LiNbO3 (lithium niobate) in Pbcm
functional: HSE06
calculated band gap: 4.31 eV
measured: LiNbO3 (R3c): optical gap = 3.8 eV (single crystal, approximate, absorption edge at 330 nm)

VEu3O6 in Cmc21
functional: HSE06
calculated band gap: 0.00 eV